With r2SCAN meta-GGA, we obtain for Ir4 Ni1 Pd1 Si4 in C2/m, no. 12 an incompressibility of 227 GPa. Calculations on Ag2 Ca1 Mg5 in Immm, no. 71 with GGA-PBEsol yield an incompressibility of 40 GPa.